First-principles data

Zn₈Ti₇GeN₁₆ in P1 / r²SCANh / theoretical band gap including spin-orbit coupling 3.55 eV / ρ 5.06 g/cc / energy above the convex hull of competing phases 5 meV/atom
NaBa₁₆Cu₁₅O₂₄ in Cm / r²SCANh / theoretical band gap including spin-orbit coupling 3.03 eV / ρ 4.99 g/cc / energy above the convex hull of competing phases 36 meV/atom